Calculations on Ni6GeSi (P4/mmm) with r²SCAN yield a density of 8.79 g/cm³, an energy above competing phases of 0 meV/atom, a cohesive energy of 4.88 eV/atom and a states at Fermi level of 0.48 per eV per atom. Calculations on CsErZnTe3 (Cmcm) with r²SCAN yield a density of 5.69 g/cm³ and an energy above competing phases of -26 meV/atom. Experimentally, CsErZnTe3 (Cmcm) has a density of 5.916 g/cm³ (orthorhombic, 153 K, calculated from X-ray cell). With r²SCAN+rVV10, we obtain for α-mercury (R-3m) (treated as non-magnetic) a density of 13.37 g/cm³, a cohesive energy of 0.74 eV/atom and a states at Fermi level of 0.293 per eV per atom. Measurements on Hg (solid, R-3m) find a density of 14.26 g/cm³ (single crystal, 227 K) and a cohesive energy of 15 kcal/mol. With r²SCAN, we obtain for D019 WIr3 (P63/mmc) a density of 21.86 g/cm³, an energy above competing phases of -65 meV/atom, a cohesive energy of 7.70 eV/atom and a states at Fermi level of 0.50 per eV per atom. Calculations on RuPS (P2_1/c) with r²SCAN yield a density of 6.04 g/cm³, an energy above competing phases of 92 meV/atom and a cohesive energy of 4.90 eV/atom. As measured, it has a density of 6.04 g/cm³ (arsenopyrite type, 298 K, X-ray density). With r²SCAN+rVV10, we obtain for Mg2HgTe3 (Cc) a density of 5.17 g/cm³, an energy above competing phases of 12 meV/atom and a cohesive energy of 2.69 eV/atom. Calculations on ZnHfF6 (R-3) with r²SCAN yield a density of 5.12 g/cm³, an energy above competing phases of 10 meV/atom and a cohesive energy of 5.15 eV/atom. With optB86b-vdW, we obtain for HfTiSe4 (P2/m) a density of 6.47 g/cm³, an energy above competing phases of 16 meV/atom and a states at Fermi level of 0.18 per eV per atom. With r²SCAN+rVV10, we obtain for CuGeAs2 (I-42d) a density of 5.65 g/cm³, an energy above competing phases of 37 meV/atom, a cohesive energy of 3.59 eV/atom and a states at Fermi level of 0.51 per eV per atom. With r²SCAN, we obtain for KTc3As2 (C2/m) a density of 6.69 g/cm³, an energy above competing phases of -6 meV/atom, a cohesive energy of 4.57 eV/atom and a states at Fermi level of 0.45 per eV per atom. With r²SCANh, we obtain for Ca16Ge15O46(CO2) (P-1) a density of 4.99 g/cm³ and an energy above competing phases of 137 meV/atom. With r²SCAN, we obtain for PrB12 (Fm-3m) a density of 4.10 g/cm³, an energy above competing phases of 93 meV/atom and a states at Fermi level of 0.07 per eV per atom.